First-principles data

Within DFT-HSE06, InGa2Al3Sb6 [P3m1, #156] (under 2 GPa) is found to have a calculated VBM–CBM gap of 0.91 eV.
BeAg2GeTe3Se [P1, #1] (keeping the BeAg2SnTe3Se lattice) was studied in DFT-HSE06, where its calculated VBM–CBM gap equals 1.18 eV.
Sn2P2TeSe [Imm2] was studied in HISS+SOC, where its calculated VBM–CBM gap equals 0.00 eV.
Within DFT-HSE06, FrBe2BO3F2 [R32, #155] (-1% (0001) biaxial strain) is found to have a calculated VBM–CBM gap of 7.24 eV.
Within DFT-HSE06, CrBiO4 [C2/c] (remark: doubtful: it relaxed to a cell whose proportions differ from the given one's by over 8%) is found to have a calculated VBM–CBM gap of 1.75 eV.
InGaSTe [Pm] (+2% biaxial strain in the (001) plane, other dimensions held) was studied in DFT-PBEsol, where its calculated VBM–CBM gap equals 0.93 eV.
CoSi [P6_3/mmc, #194] was studied in LAK, where its calculated VBM–CBM gap equals 0.00 eV.
Within DFT-HSE06, LaZrBiO6 [P312, #149] (keeping the LaZrSbO6 lattice) is found to have a calculated VBM–CBM gap of 3.71 eV.
Within DSH, Na2SrSnI6 [R3, #146] is found to have a calculated VBM–CBM gap of 4.59 eV.
Within DFT-HSE06, Ga2Al2BP5 [R3m] (on the lattice of Ga2Al2BAs5) is found to have a calculated VBM–CBM gap of 1.34 eV.
Within DFT-HSE06, Mo4PdSi5 [P4/mmm, #123] is found to have a calculated VBM–CBM gap of 0.00 eV.
Within DFT (LDA), In5Ga2Sb3As4 [R3m] (-1.2% uniaxial strain along [0001]) is found to have a calculated VBM–CBM gap of 0.00 eV.
Within HSEsol, SrHg3Ga [I4mm] (+1.5% uniaxial strain along [100], other dimensions held) is found to have a calculated VBM–CBM gap of 0.00 eV.
Experimentally, unstrained CdTe (F-43m) has a band gap of 1.47 eV (direct). zinc-blende CdTe [F-43m, #216] (-2% (110) biaxial strain) was studied in DFT-HSE06, where its calculated VBM–CBM gap equals 1.49 eV.
Rb2TeO3 [P321, #150] (ε_biax = +1.5% in the (0001) plane, all other strains zero) was studied in r2SCAN-L, where its calculated VBM–CBM gap equals 3.55 eV.
Pb2HgSn3Se6 [C2/m, #12] (-2% uniaxial strain parallel to [010]) was studied in DFT-HSE06, where its calculated VBM–CBM gap equals 0.43 eV.